Simulation summary

r²SCAN+U gives Mg3Fe3(PO4)4 in P1 a net magnetization of 0.14 T.
r²SCAN+U gives orthorhombic ordered Cu2Br0.5Cl2.5 in Pmmn, orthorhombic a net magnetization of 0.11 T.
r²SCAN gives rhombohedral Tl6RuO6 in R-3, rhombohedral a net magnetization of 0.099 T and a P(E_F) of 100 %.
r²SCAN+U predicts that monoclinic BaEuVO4 in C2, monoclinic has a net magnetization of 0.96 T and a P(E_F) of 100 %.
r²SCAN predicts that tetragonal Ti2AuGa in P4/mmm, tetragonal has a net magnetization of 0.34 T and a P(E_F) of 29 %.
r²SCAN+U gives tetragonal Sr6FeTi3O14 in P4mm, tetragonal a net magnetization of 0.15 T and a P(E_F) of 100 %.
r²SCAN predicts that triclinic NaCeP2S6 in P-1, triclinic has a net magnetization of 0.049 T.
r²SCAN+U predicts that rhombohedral NaV(SO4)2 in R-3, rhombohedral has a net magnetization of 0.16 T.
r²SCAN predicts that trigonal K3CeTa2O9 in P-3m1, trigonal has a net magnetization of 0.054 T and a P(E_F) of -97 %.
r²SCAN+rVV10 gives Na2LiPuBr6 in R3 a net magnetization of 0.20 T.
r²SCAN gives monoclinic K2Ag2US4 in C2/m, monoclinic a net magnetization of 0.11 T.
r²SCAN predicts that cubic Ti2RhGa in F-43m, cubic has a net magnetization of 0.40 T and a P(E_F) of 80 %.
r²SCAN+U predicts that Na2CoH2F8 in C2/m has a net magnetization of 0.085 T.
r²SCAN predicts that rhombohedral Nb3CrFe8 in R3m, rhombohedral has a net magnetization of 1.41 T and a P(E_F) of 18 %.
r²SCAN gives triclinic RbAg2ZnF8 in P-1, triclinic a net magnetization of 0.061 T and a P(E_F) of 100 %.
r²SCAN+U gives monoclinic CoTiV4O12 in C2, monoclinic a net magnetization of 0.048 T.
r²SCAN+U gives Bi2Cr3O8 in P63mc a net magnetization of 0.52 T and a P(E_F) of 100 %.
r²SCAN predicts that Na2MgIrO4 in P2/m has a net magnetization of 0.14 T and a P(E_F) of -100 %.
r²SCAN+rVV10 predicts that CsK3U2Te6 in C2/m has a net magnetization of 0.099 T and a P(E_F) of 100 %.
r²SCAN predicts that monoclinic MgMnPt4Ga2 in C2/m, monoclinic has a net magnetization of 0.42 T and a P(E_F) of -9 %.
r²SCAN+rVV10 gives monoclinic GeMoTe6 in C2/m, monoclinic a net magnetization of 0.053 T and a P(E_F) of 5 %.
r²SCAN gives tetragonal Y2NiRh4P3 in P-4m2, tetragonal a net magnetization of 0.047 T and a P(E_F) of -33 %.
r²SCAN+U gives rhombohedral SrCo2(AsO4)2 in R-3, rhombohedral a net magnetization of 0.44 T.
r²SCAN gives monoclinic KUBS4 in P2_1/m, monoclinic a net magnetization of 0.15 T.
r²SCAN predicts that monoclinic Ba3Zn4Si2 in C2/m, monoclinic has a net magnetization of 0.031 T and a P(E_F) of 0.0 %.
r²SCAN gives cubic Cu2MgO4 in Fd-3m, cubic a net magnetization of 0.65 T.
r²SCAN predicts that Sr6ScRu2O12 in C2/m has a net magnetization of 0.20 T and a P(E_F) of -100 %.
r²SCAN gives Cr2IrAl2B2 in Cmmm a net magnetization of 0.13 T and a P(E_F) of -41 %.
r²SCAN predicts that rhombohedral MnFe3Co8Ga4 in R-3m, rhombohedral has a net magnetization of 1.28 T and a P(E_F) of -7 %.
r²SCAN+U predicts that monoclinic VSb3(PO4)4 in Pm, monoclinic has a net magnetization of 0.072 T.
r²SCAN predicts that NaLi2CuF6 in R3 has a net magnetization of 0.22 T.
r²SCAN predicts that tetragonal CrNiRh6 in P4/mmm, tetragonal has a net magnetization of 0.022 T and a P(E_F) of -38 %.